Calculated properties

Formula & Case & Functional & Remark & Reactive adsorption energy E_ads vs. gas-phase adsorbate (more negative = stronger binding) [eV] \\
\hline
GaEt3 adsorbed on Si(100)-(2×1), with one F on each dimer atom & coverage 0.85 per nm², reacted: split into GaC4H10F (with F from the surface, unbound) and C2H5 (on Si), 1 Ga-C bond opened & RPBE-D3//r2SCAN+rVV10 & not checked against measurements; other products may be lower & -1.23 \\
SiH2Cl2 adsorbed on bare Al(111) & coverage 0.91 per nm², reacted: split into SiH2Cl (on Al) and Cl (on Al), 1 Si-Cl bond opened & vdW-DF2 & the same calculation in r2SCAN+rVV10 missed its lab check; the product may have another structure in this method; other products may be lower & -0.90 \\
SiH4 adsorbed at the bare (0001) face of β-Si3N4 & coverage 0.67 per nm², reacted: split into SiH3 (on N and Si) and H (on Si), 1 Si-H bond opened & rev-vdW-DF2//r2SCAN+rVV10 & not checked against measurements; the surface is metastable, as it has a lower form; other products may be lower & -3.66 \\
Si2H6 adsorbed on the clean anatase TiO2(101) surface & coverage 0.86 per nm², reacted: split into SiH2 (on O) and SiH4 (unbound), 1 Si-H and 1 Si-Si bonds opened and 1 Si-H bond formed & r2SCAN+rVV10 & not checked against measurements; electrons probably enter the slab's conduction band, so it's sensitive to the cell and method; other products may be lower & -1.70 \\
SiMe3Cl adsorbed on hydroxylated hexagonal La2O3(0001), with 10.0 OH per nm² & coverage 0.83 per nm², reacted: split into SiC3H9 (on O) and Cl (on La), 1 Si-Cl bond opened & r2SCAN+rVV10 & not checked against measurements; one of several forms of this termination; the surface is metastable, as it has a lower form; other products may be lower & -2.42 \\
1,3-dimethylimidazol-2-ylidene adsorbed on Ru(0001), with a full layer of H in fcc hollows & coverage 0.99 per nm², reacted: C5H9N2 (with H from the surface, unbound) & r2SCAN+rVV10 & not checked against measurements; other products may be lower & -1.74 \\
SF4 adsorbed on hydroxylated monoclinic ZrO2(-111), with 4.5 bridging OH per nm² & coverage 0.75 per nm², reacted: split into SF3 (on O and Zr) and F (on Zr), 1 S-F bond opened & RPBE-D3//r2SCAN+rVV10 & not checked against measurements; other products may be lower & -0.87 \\
F2 adsorbate on the (101) surface of α-cristobalite SiO2 bearing 2.4 Me3SiO– and 2.4 OH groups per nm² & coverage 0.61 per nm², reacted: split into F (on Si) and CH3F (with CH3 from the surface, unbound), 1 F-F bond opened & HSE06-D3//r2SCAN+rVV10 & not checked against measurements; one of several forms of this termination; other products may be lower & -6.58 \\
InMe3 adsorbed on Si0.5Ge0.5(100), with OH on each dimer's Si and H on its Ge, on alternate sides of the row & coverage 0.82 per nm², reacted: split into InC2H6 (on Ge and O) and CH3 (on Si), 1 In-C bond opened & r2SCAN+rVV10 & not checked against measurements; one random arrangement of the alloy; other products may be lower & -1.43 \\
WCl6 adsorbed on bare Rh(111) & coverage 1.01 per nm², reacted: split into WCl5 (on Rh) and Cl (on Rh), 1 W-Cl bond opened & vdW-DF2 & the same calculation in r2SCAN+rVV10 missed its lab check; other products may be lower & -3.05 \\
SnCl4/Ge(100) adsorption system, bare p(2×2) substrate with buckled dimers & coverage 0.78 per nm², reacted: split into SnCl3 (on Ge) and Cl (on Ge), 1 Sn-Cl bond opened & rev-vdW-DF2//r2SCAN+rVV10 & the same calculation in r2SCAN+rVV10 missed its lab check; other products may be lower & -2.88 \\
TMG on clean Ir(111) & coverage 0.98 per nm², reacted: split into GaCH3 (on Ir) and 2 × CH3 (on Ir), 2 Ga-C bonds opened & rev-vdW-DF2 & the same calculation in r2SCAN+rVV10 missed its lab check; other products may be lower & -2.89 \\
F2 adsorbed on bare MgO(100) & coverage 0.71 per nm², reacted: split into 2 × F (on Mg), 1 F-F bond opened & rev-vdW-DF2//r2SCAN+rVV10 & not checked against measurements & -4.04 \\
acetic acid adsorbed on amorphous HfO2 with 6.7 F per nm² & coverage 0.84 per nm², reacted: split into C2H3O2 (on Hf) and H (on O), 1 O-H bond opened & RPBE-D3//r2SCAN+rVV10 & not checked against measurements; one small patch, and a learned potential made the glass; the surface is metastable, as it has a lower form; other products may be lower & -1.23 \\
InMe3 adsorbed on bare α-MoO3(010) & coverage 0.77 per nm², reacted: split into InC2H6 (on O) and CH3 (on O), 1 In-C bond opened & rev-vdW-DF2//r2SCAN+rVV10 & not checked against measurements; electrons probably enter the slab's conduction band, so it's sensitive to the cell and method; other products may be lower & -1.92 \\
Si2Cl6 adsorbate on a hydroxylated Y2O3(111) surface (bixbyite structure) with a bridging OH coverage of 3.1 per nm² & coverage 0.52 per nm², reacted: split into Si2Cl5 (on O and Y) and Cl (on Y), 1 Si-Cl bond opened & ωB97M-V//r2SCAN+rVV10 & not checked against measurements; other products may be lower & -5.40 \\
H2O2 on clean amorphous InGaZnO4 & coverage 0.86 per nm², reacted: split into O2H (on Zn) and H (on O), 1 O-H bond opened & rev-vdW-DF2//r2SCAN+rVV10 & not checked against measurements; one small patch, and a learned potential made the glass; other products may be lower & -1.48 \\
B2H6 adsorbed on the clean AlN(10-10) surface & coverage 1.08 per nm², reacted: 1 of its B on 1 N, 1 of its B on 1 Al, rearranged, and in the adsorbate 1 B-H bond opened & r2SCAN+rVV10 & not checked against measurements; other products may be lower & -2.51 \\
SiH2I2 adsorbed on the clean InP(110) surface & coverage 0.68 per nm², reacted: split into SiH2I (on In and P) and I (on In), 1 I-Si bond opened & r2SCAN+rVV10 & this method missed its lab check; other products may be lower & -2.03 \\
WCl5 on clean α-Al2O3(0001) & coverage 0.73 per nm², reacted: split into WCl4 (on Al and O) and Cl (on Al), 1 W-Cl bond opened & HSE06-D3//r2SCAN+rVV10 & not checked against measurements; other products may be lower & -3.56 \\
MeSH adsorbed on bare β-Mo2N(001) & coverage 0.69 per nm², reacted: split into CH3S (on Mo) and H (on Mo), 1 S-H bond opened & r2SCAN+rVV10 & this method missed its lab check; the surface is metastable, as it has a lower form; other products may be lower & -2.84 \\
HCl on clean 4H-SiC(11-20) & coverage 0.93 per nm², reacted: split into Cl (on Si) and H (on C), 1 Cl-H bond opened & rev-vdW-DF2//r2SCAN+rVV10 & the same calculation in r2SCAN+rVV10 missed its lab check; other products may be lower & -3.17 \\
N2O adsorbed on θ-TaN(0001), with a full layer of NH in the places of the next N & coverage 1.12 per nm², reacted: split into N2 (unbound) and O (on Ta), 1 N-O bond opened & vdW-DF2 & not checked against measurements; an idealized termination; other products may be lower & -4.26 \\
atomic O adsorbed on GaN(10-10), with one NH2 on each top Ga and one H on each top N & coverage 1.01 per nm², reacted: NOH2 (with NH2 from the surface, on Ga) & rev-vdW-DF2//r2SCAN+rVV10 & not checked against measurements; other products may be lower & -3.62 \\
EtSH adsorbed on hydroxylated wurtzite ZnO(0001), with 5.6 bridging OH per nm² & coverage 0.92 per nm², reacted: split into C2H5S (on Zn) and H (on O), 1 S-H bond opened & r2SCAN+rVV10 & not checked against measurements; the slab has an unscreened polarization field; other products may be lower & -1.95 \\
Mo(NMe2)4 adsorbed on bare W(110) & coverage 0.88 per nm², reacted: split into MoC8H22N4 (on W) and 2 × H (on W), 3 C-H bonds opened and 1 Mo-H bond formed & r2SCAN+rVV10 & this method missed its lab check; other products may be lower & -6.94 \\
SO2 adsorbed on the clean C54 TiSi2(001) surface & coverage 0.64 per nm², reacted: split into 2 × O (on Si and Ti) and S (on Si and Ti), 2 S-O bonds opened & rev-vdW-DF2 & not checked against measurements; the thin slab distorts; the surface is metastable, as it has a lower form; other products may be lower & -6.67 \\
SiH2(NMe2)2 adsorbed on bare RuAl(110) & coverage 1.00 per nm², reacted: split into SiC4H12N2 (on Al and Ru) and 2 × H (on Ru), 2 Si-H bonds opened & r2SCAN+rVV10 & this method missed its lab check; other products may be lower & -4.06 \\
F2 adsorbed on bare β-Ga2O3(010) & coverage 0.73 per nm², reacted: split into 2 × F (on Ga), 1 F-F bond opened & r2SCAN+rVV10 & not checked against measurements; the program warned about an electronic state; the gap nearly closes, so it's sensitive to the cell and method; the surface is metastable, as it has a lower form & -6.08 \\
H2S adsorbed on fluorinated bixbyite In2O3(111), with 3.4 bridging F per nm² & coverage 0.56 per nm², reacted: split into SH (on In) and H (on O), 1 S-H bond opened & ωB97M-V//r2SCAN+rVV10 & not checked against measurements; other products may be lower & -1.07 \\
CF2 adsorbed on bare Ti(0001) & coverage 0.84 per nm², reacted: split into C (on Ti) and 2 × F (on Ti), 2 C-F bonds opened & r2SCAN+rVV10 & this method missed its lab check; the slab's magnetism is unchecked; the slab's magnetism is probably much exaggerated; other products may be lower & -9.74 \\
Br2 on unpassivated, bare Co(0001) & coverage 1.19 per nm², reacted: split into 2 × Br (on Co), 1 Br-Br bond opened & RPBE & the same calculation in r2SCAN+rVV10 missed its lab check & -3.55 \\